First-principles data

Formula; System; Functional; Remark; ¹⁷O quadrupolar coupling constant C_Q [MHz]
low-density a-InGaZnO₄ model with ρ = 5.24 g·cm⁻³; "O atom (bonded to 2 In, 1 Ga and 1 Zn; 2.74 Å from the defect) at an O vacancy (charge 0; the missing O was bonded to 1 In, 1 Ga and 1 Zn; nearest metals Ga at 1.5 Å, Zn at 1.7 Å, In at 2.3 Å, Zn at 3.0 Å and Zn at 3.2 Å)"; HSE06 on r2SCAN geometries; "such values missed their lab check; a learned potential made the glass; the structure isn't a minimum in HSE06"; 4.23